Calculated properties

A N-on-O substitution (N_O) in low quartz (silica) (lowest-energy configuration for each charge state) was studied in r²SCAN (remark: the supercell may bias an open shell's anisotropy; not checked against measurements), where its slope of the formation energy with tensile biaxial strain in the (001) plane (charge +1, Fermi level at the valence band top) equals -7 meV/%, its slope of the formation energy with tensile strain under uniaxial stress along [100] (charge +1, Fermi level at the valence band top, minimum over orientations) equals -16 meV/% and its slope of the formation energy with tensile strain under uniaxial stress along [100] (charge +1, Fermi level at the valence band top, maximum over orientations) equals 7 meV/%.

Within harmonic transition-state theory on optB88-vdW//rev-vdW-DF2, the surface reaction SiHOC(CH3)(CHC(CH3)(O))_ads → acac_ads + SiH_ads on Ru(10-15) (acac: acetylacetonate) (remark: the same calculation in rev-vdW-DF2 missed its lab check on barriers; a bond is so stretched that an adsorbate may be little more than its pieces; the saddle has no imaginary mode on a rigid slab; a lower path, on which other bonds change too, may exist; the barrier may be far too high, as the path may not begin at the reactant's lowest pose; the saddle is mainly another motion than the bond's breaking) is found to have a log10 of the forward rate constant in s⁻¹ (200 °C) of 0.6, a log10 of the forward rate constant in s⁻¹ (300 °C) of 2.8 and a log10 of the forward rate constant in s⁻¹ (400 °C) of 4.3.

A substitutional Pd dopant (Pd_Cu) in copper (Cu) in Fm-3m, cubic was studied in r2SCAN + defect scattering theory, where its residual resistivity in the dilute limit equals 0.774 μΩ cm per at.%.

Within ωB97X-D3(BJ), gaseous SiPh⁺ (singlet, cation of: phenylsilicon) is found to have a zero-point energy of 2.467 eV.

Within r²SCAN, N on O's site in amorphous In-Ga oxide (In:Ga = 3:1) (at an O site originally bonded to Ga at 1.89 Å, Ga at 1.98 Å, In at 2.15 Å, In at 2.45 Å, Fermi level at the conduction band minimum, against ½N2 and ½O2) (remark: a learned potential made the glass; not checked against measurements, and a related check on crystals missed; one site in one model) is found to have a formation energy (charge +1) of 4.71 eV and a formation energy (charge -1) of 4.28 eV.

MoOF4 adsorbed on bare cobalt(0001) (0.84 nm² supercell) was studied in transition-state theory on r2SCAN+rVV10 (remark: the adsorbed molecule has a nearly broken bond), where its Arrhenius activation energy of molecular desorption (250 °C) equals 1.75 eV, its log10 of the prefactor of molecular desorption in s⁻¹ (250 °C) equals 17.1, its log10 of the rate constant of molecular desorption in s⁻¹ (150 °C) equals -3.7, its log10 of the rate constant of molecular desorption in s⁻¹ (250 °C) equals 0.3, its log10 of the rate constant of molecular desorption in s⁻¹ (350 °C) equals 3.0 and its log10 of the rate constant of molecular desorption in s⁻¹ (450 °C) equals 4.9.

a substrate-free film of 4 cation layers cut parallel to (10-10) from a wurtzite-type AlN crystal (P63mc) (unpassivated) was studied in LDA on r2SCAN+rVV10 geometries (remark: not checked against measurements), where its surface energy (mean of both faces) equals 2.5 J/m2, its energy relative to the bulk wurtzite (P63mc) phase equals 591.9 meV per cation and its magnitude of the difference between its faces' vacuum levels equals 0.01 eV.

Within ωB97M-V//PBE0-D3(BJ), the gas-phase reaction Mo(CH2CHCH2)4 → MoH(CH2CHCH2)3 + CH2CCH2 (remark: not checked against measurements) is found to have a reaction enthalpy at 298 K of 195.1 kJ/mol.

Within optB88-vdW//rev-vdW-DF2, the dissociation of adsorbed N2H4 to adsorbed NH2NH and H on Rh(111) with 1.9 preadsorbed acetylacetonate ligands per nm² (1.57 nm² cell, acac: acetylacetonate) (remark: not checked against measurements) is found to have a reaction energy (each species adsorbed separately) of 0.20 eV.

Within r2SCAN+rVV10, the reaction HfCp2Me2 → Hf(C5H5)2Me* + Me* (HfCp2Me2 = bis(cyclopentadienyl)dimethylhafnium) on amorphous TiO2 with 4.1 OH/nm² (1.46 nm² supercell) (remark: not checked against measurements; one patch of a glass that a learned potential made) is found to have a reaction energy (from the separated reactants to the adsorbed products) of -1.45 eV.

Within ωB97M-V//ωB97X-D3(BJ), the gas-phase dissociation SnMe2F2⁺ → SnMeF2 + CH3⁺ (remark: not checked against measurements) is found to have a dissociation energy at 0 K of 2.53 eV.

The reaction O-H* + CoCp(CO)2 → O-Co(CO)2* + CpH (CoCp(CO)2 = dicarbonyl(cyclopentadienyl)cobalt) on Cu2O(100) with 5.6 bridging OH/nm² (model of native copper oxide) (1.43 nm² supercell) was studied in rev-vdW-DF2//r2SCAN+rVV10 (remark: not checked against measurements), where its reaction energy (from the separated reactants to the adsorbed products) equals 0.45 eV and its reaction energy (from the separated reactants to the separated products, with the surface annealed) equals 0.76 eV.

Within rev-vdW-DF2, the band of the skeletal bend at Hf bonded to three N and O (mixed with the torsion of CH3 bonded to N; skeletal bend at N bonded to two C and Hf; one mode per cell) at the reacting site after the step O-H* + Hf(NMe2)4 → O-Hf(NMe2)3* + HNMe2 on Ge(100)-(2×1) with 0.5 ML OH and 0.5 ML H (one of each on every dimer, OH all on one side of the row) (cell area 1.3 nm²) (remark: the product may have lower forms) is found to have a harmonic wavenumber of 317 cm-1.

Within ωB97X-D3(BJ), the gas-phase MoO2Br2 + Al(C2H5)3 ligand-exchange product complex before dissociation into MoO2(C2H5)Br and Al(C2H5)2Br (spin multiplicity 1) is found to have a Mo-Br distance (bond that the reaction breaks) of 2.83 Å, a Mo-Br Mayer bond order (bond that the reaction breaks) of 0.52, a Al-C distance (bond that the reaction breaks) of 4.11 Å, a Al-C Mayer bond order (bond that the reaction breaks) of 0.00, a Mo-C distance (bond that the reaction forms) of 2.09 Å and a Mo-C Mayer bond order (bond that the reaction forms) of 1.09.

regular O atom near the a-Al2O3/a-InGaZnO4 interface (2.4 Å into the amorphous InGaZnO4 from interface 1, total charge +1, reaction: O-H → H on another O, sought towards the channel's middle) was studied in r2SCAN + harmonic transition-state theory (remark: one path at one site in one model; may include a change elsewhere in the stack; an end point may not be fully relaxed; the products have a lower arrangement; only H's modes are counted, with one too many at the saddle; no tunnelling; not checked against measurements), where its kinetic isotope effect on the reverse rate, hydrogen over deuterium (at 125 °C) equals 0.9 and its kinetic isotope effect on the reverse rate, hydrogen over deuterium (at 400 °C) equals 0.9.

Interstitial Co in GeAsSe in Pnna was studied in DD-RSH-CAM (remark: this charge state isn't settled), where its distance from the Co atom to its nearest neighbour, Se (charge +2) equals 2.50 Å, its distance from the Co atom to its nearest neighbour, As (charge +1) equals 2.45 Å and its distance from the Co atom to its nearest neighbour, Ge (charge -1) equals 2.37 Å.

Within ωB97M-V//ωB97X-D3(BJ), OsO2F⁺ formation from gas-phase OsO2F2 (e⁻ + OsO2F2 → OsO2F⁺ + F + 2e⁻) (remark: not checked against measurements) is found to have a thermochemical threshold energy at 0 K of 13.67 eV.

Within optB88-vdW//rev-vdW-DF2, *CH3CH(CH3)NCH + *O → *CH3CH(CH3)NC + *OH on Ni(111) (remark: not checked against measurements) is found to have a reaction energy (each species adsorbed separately) of 0.00 eV.

Cl substituting for Al at the Σ5 (310)[001] symmetric tilt grain boundary in θ-CuAl2 (substituting for Al 3.0 Å from the boundary plane, one solute atom per 0.91 nm²) was studied in r²SCAN (remark: not checked against measurements; the solute relaxes over 1 Å off that site), where its segregation energy from a substitutional site in bulk CuAl2 (negative if bound) equals -0.14 eV.

the HF-assisted hydrolysis of the Si–Si bond in the silicon cluster model Si(OH)3-SiH3 in aqueous solution (3 added explicit waters, c(etchant) = 1 mol/L, along the associative path) was studied in PBE0-D3(BJ)/SMD//B3LYP-D4 (remark: this method missed its lab check), where its Gibbs energy of the reactant complex relative to the separated reactants (25 °C) equals 17.3 kJ/mol, its Gibbs energy of the intermediate relative to the separated reactants (adduct, 25 °C) equals 69.8 kJ/mol, its Gibbs energy of the second transition state relative to the separated reactants (Si-Si breaks and 5 H transfers, 25 °C) equals 101.9 kJ/mol and its Gibbs energy of the product complex relative to the separated reactants (25 °C) equals -74.9 kJ/mol.

the gas-phase dissociative ionization e⁻ + SnMe2Br → SnMeBr + CH3⁺ + 2 e⁻ was studied in PBE0-D3(BJ)//ωB97X-D3(BJ) (remark: not checked against measurements), where its thermochemical threshold energy at 0 K equals 11.39 eV.

A Sr-on-Hf substitution (Sr_Hf) in monoclinic hafnia was studied in HSE (remark: a charge may not be stable; the host's gap may be too narrow), where its transition level above valence band (0/-2) equals 1.23 eV and its transition level below conduction band (0/-2) equals 4.46 eV.

Within ωB97M-V//ωB97X-D3(BJ), the dissociation of gaseous MnI(CO)3⁺ into Mn(CO)3 and I⁺ (remark: not checked against measurements; includes a large, rough spin-orbit shift; far from the other functionals) is found to have a dissociation energy at 0 K of 6.46 eV.

Within r2SCAN on r2SCAN+rVV10 geometries, a C atom (bonded to 3 H and Si, and to Ta of the surface; one of 2 alike) of intact adsorbed SiMe3(NHSiMe3) on clean cubic TaN(100) in a distorted geometry (adsorbed at a surface density of 0.65 × 10¹⁴ per cm²) (remark: the thin slab distorts; the surface is metastable, as it has a lower form; at best metastable, as a reacted form is lower; the hole is probably overscreened in this small cell) is found to have a Bader charge of C (with the core hole, counting its charge) of -1.50 e and an adsorbate's gain of Bader electrons with the core hole (which overstates the charge transfer) of 0.40.

Within HISS, N on O's site in amorphous Ga2O3 (at an O site originally bonded to Ga at 1.83 Å, Ga at 1.91 Å, Ga at 1.92 Å) (remark: a learned potential made the glass; not checked against measurements, and a related check on crystals missed; a single hole may be bound too weakly; one site in one model) is found to have a transition level below conduction band (+1/0) of 2.80 eV, a transition level below conduction band (0/-1) of 1.84 eV, a transition level above valence band (+1/0) of 1.68 eV and a transition level above valence band (0/-1) of 2.64 eV.

CH3CH(CH3)CH3 adsorbed on CsCl-type RuSi(110) with Ru/Si termination was studied in detailed balance with unit sticking on rev-vdW-DF2 (remark: this method missed its lab check on binding energies), where its log10 of the desorption rate constant in s⁻¹ (200 °C) equals 10.6, its log10 of the desorption rate constant in s⁻¹ (300 °C) equals 11.4 and its log10 of the desorption rate constant in s⁻¹ (400 °C) equals 11.9.

Within r2SCAN-D4//ωB97X-D3(BJ), the gas-phase ion-pair formation e⁻ + MgH(vinyl) → MgH⁺ + C2H3⁻ + e⁻ (remark: not checked against measurements) is found to have a thermochemical threshold energy at 0 K of 9.39 eV.

the gas-phase dissociative electron attachment e⁻ + HNsBu2 → CH3CH2CH(CH3)NHC(CH3)CH2CH3 + H⁻ (parent molecule: di-sec-butylamine) was studied in B2GP-PLYP-D3(BJ)//ωB97X-D3(BJ) (remark: not checked against measurements), where its thermochemical threshold energy at 0 K equals 3.21 eV.

an interstitial metal atom, Mo, in organosilicate low-k dielectric (SiCOH) with [CH3]/[Si] = 2/3 (in the 0 charge state, mean over the most stable site of each cell) was studied in PBEsol on r2SCAN geometries (remark: not checked against measurements; the glass is a bond-switching model), where its solution energy (against bulk Mo) equals 5.71 eV and its solution energy (against a free Mo atom) equals -1.40 eV.

Ruddlesden-Popper-type Ca3Zr2O7 (sp. gr. Cmc21, zero external stress, indexed on the ideal Ruddlesden-Popper cell, b ≥ a) was studied in r2SCAN+rVV10 (remark: not checked against measurements), where its mean polar displacement of Zr along a equals 0.043 Å, its mean polar displacement of Zr along b equals 0.043 Å, its mean polar displacement of Zr along c equals 0.000 Å and its ionic polarization from formal charges equals 15.3 μC/cm².

the fragmentation of adsorbed C2H5 into CH3 and CH2 adspecies on Si-terminated NiSi2(111) was studied in rev-vdW-DF2, where its C-C distance in the transition state (breaking bond) equals 2.15 Å, its magnitude of the transition state's imaginary frequency (rigid slab) equals 499 cm-1, its net Bader charge on the adsorbate in the transition state equals -0.76 e and its zero-point correction to the forward barrier equals -0.12 eV.

the gas-phase dissociative ionization e⁻ + Rh(SiH3)(CO)4 → Rh(SiH3)(CO)3⁺ + CO + 2 e⁻ was studied in r2SCAN-D4//ωB97X-D3(BJ) (remark: not checked against measurements), where its thermochemical threshold energy at 0 K equals 9.30 eV.